* Sn2Si4C5Ge (Pm): r2SCAN meta-GGA mean density of states in a window of roughly ±0.4 eV centred on EF 0.090 states/eV per atom
* NbSi3C4 (P3m1): DFT (PBE) mean density of states in a window of roughly ±0.4 eV centred on EF 0.307 states/eV per atom
* PtRu (P4/mmm), Ir_{Ru}, -1.6% biaxial strain in the (001) plane, 1/16 doping: DFT (PBEsol) mean density of states in a window of roughly ±0.4 eV centred on EF 1.292 states/eV per atom
* TiVGe4 (F222), neutral Ti vacancy, 36-atom cell: r2SCAN meta-GGA mean density of states in a window of roughly ±0.4 eV centred on EF 0.427 states/eV per atom